Calculated properties

Compound, Symmetry, Theory, Result
TiCo4Ge6 (titanium cobalt germanide), I-42m, r²SCAN, absorptive part of the interband relative permittivity at 0.5 eV 57; absorptive part of the interband relative permittivity at 0.75 eV 20; absorptive part of the interband relative permittivity at 1 eV 16; absorptive part of the interband relative permittivity at 1.25 eV 16; absorptive part of the interband relative permittivity at 1.5 eV 17; absorptive part of the interband relative permittivity at 2 eV 20
intermetallic SrYPd2, P4/mmm, r²SCAN, absorptive part of the interband relative permittivity at 0.5 eV 20; absorptive part of the interband relative permittivity at 0.75 eV 13; absorptive part of the interband relative permittivity at 1 eV 20; absorptive part of the interband relative permittivity at 1.25 eV 22; absorptive part of the interband relative permittivity at 1.5 eV 19; absorptive part of the interband relative permittivity at 2 eV 12
Pd14SnSb (palladium tin antimonide), P4/mmm, r²SCAN, absorptive part of the interband relative permittivity at 3 eV 11; absorptive part of the interband relative permittivity at 5 eV 5.4
La3ZnAl3Ge2, P-62m, r²SCAN, absorptive part of the interband relative permittivity at 3 eV 18; absorptive part of the interband relative permittivity at 5 eV 7.0
intermetallic MnCoPdGa, F-43m, r²SCAN, absorptive part of the interband relative permittivity at 0.5 eV 15; absorptive part of the interband relative permittivity at 0.75 eV 2.7; absorptive part of the interband relative permittivity at 1 eV 2.6; absorptive part of the interband relative permittivity at 1.25 eV 6.2; absorptive part of the interband relative permittivity at 1.5 eV 12; absorptive part of the interband relative permittivity at 2 eV 23
ScMoC2, P63/mmc, r²SCAN, absorptive part of the interband relative permittivity at 3 eV 11; absorptive part of the interband relative permittivity at 5 eV 15
CaCu3Al2, Cmmm, r²SCAN, absorptive part of the interband relative permittivity at 3 eV 9.6; absorptive part of the interband relative permittivity at 5 eV 6.1
GdYO2 (gadolinium yttrium oxide), R-3m, r²SCAN, absorptive part of the interband relative permittivity at 0.5 eV 32; absorptive part of the interband relative permittivity at 0.75 eV 18; absorptive part of the interband relative permittivity at 1 eV 12; absorptive part of the interband relative permittivity at 1.25 eV 10; absorptive part of the interband relative permittivity at 1.5 eV 12; absorptive part of the interband relative permittivity at 2 eV 6.7
SrZnGe (strontium zinc germanide), P6_3/mmc, r²SCAN, absorptive part of the interband relative permittivity at 0.5 eV 5.2; absorptive part of the interband relative permittivity at 0.75 eV 0.89; absorptive part of the interband relative permittivity at 1 eV 0.19; absorptive part of the interband relative permittivity at 1.25 eV 14; absorptive part of the interband relative permittivity at 1.5 eV 22; absorptive part of the interband relative permittivity at 2 eV 27
intermetallic Y5Rh2Cu, I4/mcm, r²SCAN, absorptive part of the interband relative permittivity at 3 eV 12; absorptive part of the interband relative permittivity at 5 eV 4.8
intermetallic Cu2Ag7, I4/mmm, r²SCAN, absorptive part of the interband relative permittivity at 0.5 eV 21; absorptive part of the interband relative permittivity at 0.75 eV 10; absorptive part of the interband relative permittivity at 1 eV 3.0; absorptive part of the interband relative permittivity at 1.25 eV 1.4; absorptive part of the interband relative permittivity at 1.5 eV 0.74; absorptive part of the interband relative permittivity at 2 eV 0.66
Ba2GaBiSb, Pmmn, r2SCAN+rVV10, absorptive part of the interband relative permittivity at 3 eV 8.8; absorptive part of the interband relative permittivity at 5 eV 7.9
intermetallic Mg8NiPt2, C2/m, r²SCAN, absorptive part of the interband relative permittivity at 0.5 eV 94; absorptive part of the interband relative permittivity at 0.75 eV 49; absorptive part of the interband relative permittivity at 1 eV 36; absorptive part of the interband relative permittivity at 1.25 eV 27; absorptive part of the interband relative permittivity at 1.5 eV 19; absorptive part of the interband relative permittivity at 2 eV 17
ZrNi4P2 (zirconium nickel phosphide), P4_2/mnm, r²SCAN, absorptive part of the interband relative permittivity at 0.5 eV 76; absorptive part of the interband relative permittivity at 0.75 eV 57; absorptive part of the interband relative permittivity at 1 eV 36; absorptive part of the interband relative permittivity at 1.25 eV 26; absorptive part of the interband relative permittivity at 1.5 eV 20; absorptive part of the interband relative permittivity at 2 eV 12
Y2Ni3Ge (yttrium nickel germanide), P6_3/mmc, r²SCAN, absorptive part of the interband relative permittivity at 3 eV 15; absorptive part of the interband relative permittivity at 5 eV 7.0
intermetallic LaAg2Ga2, I4/mmm, r²SCAN, absorptive part of the interband relative permittivity at 3 eV 6.6; absorptive part of the interband relative permittivity at 5 eV 10